DFT results

Calculations on the aqueous cleavage of the Si-N bond of Si(OSi(OH)3)(OH)2-NHSiH3 (a cluster model of nitride with silica on it) by H3PO4 with H3O⁺ (3 further explicit waters, etchant at 1 mol/L, its parts already together, associative path) with ωB97M-V/SMD//B3LYP-D4 (remark: this method missed its lab check; the change with temperature is unreliable; ωB97M-V's Si-N barriers are far below those from measured etch rates) yield a Gibbs energy barrier at 80 °C (largest rise from the reactants or any minimum reached first) of 40.3 kJ/mol, a log10 of the Eyring rate per bond in s⁻¹ (80 °C, 1 mol/L of preassociated etchant) of 6.9, a Gibbs energy barrier at 160 °C (largest rise from the reactants or any minimum reached first) of 61.3 kJ/mol and a log10 of the Eyring rate per bond in s⁻¹ (160 °C, 1 mol/L of preassociated etchant) of 5.6.
Calculations on the reaction HfH(NH2)CpCl* → HfH(NH2)Cl* + (Cp)* on Hf/N-terminated HfN(100) with harmonic transition-state theory on RPBE//rev-vdW-DF2 yield a log10 of the forward rate constant in s⁻¹ (200 °C) of -6.1, a log10 of the forward rate constant in s⁻¹ (300 °C) of -2.7, a log10 of the forward rate constant in s⁻¹ (400 °C) of -0.3 and a log10 of the backward rate constant in s⁻¹ (300 °C, per site at unit coverages) of 3.8.